[ωB97M-V//ωB97X-D3(BJ)] gaseous Ta(NEt)Cl3, name: trichloro(ethylimido)tantalum: weight of Ta-centered 5d orbitals in the relaxed anion's excess-electron orbital = 69 %, weight of Cl-centered 3p orbitals in the relaxed anion's excess-electron orbital = 17 %, weight of Ta-centered 6s orbitals in the relaxed anion's excess-electron orbital = 6 %, fraction of the excess-electron orbital not spanned by the occupied free-atom shells at the anion equilibrium geometry = 7 %, RMS radius of the excess-electron orbital in the relaxed anion = 1.7 Å